Calculated properties

Q: What does r2SCAN+rVV10 give for the reaction Si-O + CH3OH → Si-OCH3 + H-O of one molecule with one Si-O bond in amorphous carbon-doped silicon oxide (SiCOH) with a methyl/Si molar ratio of unity (represented by Si22C22O33H66) (in the product for a single 1.63 Å bond picked because its product lies low, with 4 O on the attacked Si and 2 Si on the leaving O at 128° to the bond) (remark: the glass is a bond-switching model)?
A: The Si–O distance (attacked atom to leaving atom) is 3.84 angstrom, the distance between the attacked Si and the O of the molecule is 1.64 angstrom, the interatomic distance between the reacting molecule's O and the migrating H is 1.97 angstrom and the distance between the leaving O and the transferred H is 0.97 angstrom.

Task: estimate the r2SCAN+rVV10 result for the reaction Si-O + NH3 → Si-NH2 + H-O of one molecule with one Si-O bond in amorphous phase of HfSiO4 (product of attack on Si with 4 O ligands, at one bond of length 1.6 Å selected for a low TS, leaving O attached to 2 Si at 130° relative to the bond) (remark: a learned potential made the glass; the attacked bond doesn't fully break).
Answer: Si–O distance (attacked atom to leaving atom) 1.86 angstrom, distance between the attacked Si and the N of the molecule 1.71 angstrom, interatomic distance between the reacting molecule's N and the migrating H 2.77 angstrom and distance between the leaving O and the transferred H 1.00 angstrom